At the r2SCAN meta-GGA level, Gd2WO6 in C2/c shows an incompressibility of 125 GPa.